DFT results

interstitial H near the interface of Al2O3 on cation-terminated In0.5Ga0.5As(001), 4.3 Å into the In0.5Ga0.5As from interface 1, the upper cation-terminated (001) face of In0.5Ga0.5As against Al2O3, bonded to 1 As at charge +1, bonded to 1 Ga at charge -1 / DFT-HSE06 (remark: one site in one model; a metastable level; this method missed its lab check) / transition level above valence band of In0.5Ga0.5As (0/-1): 0.36 eV / transition level below conduction band of In0.5Ga0.5As (0/-1): 0.16 eV / transition level above valence band of amorphous Al2O3 (0/-1): 2.75 eV / transition level below conduction band of amorphous Al2O3 (0/-1): 2.69 eV
F-decorated As vacancy near the interface of In0.5Ga0.5As grown pseudomorphically on InP(001), depth in In0.5Ga0.5As = 0.8 Å, relative to interface 1 / HISS (remark: one site in one model; a metastable level in HSE06; its depth differs with its charge; the same calculation in HSE06 missed its lab check) / transition level above valence band of In0.5Ga0.5As (+1/0): 0.05 eV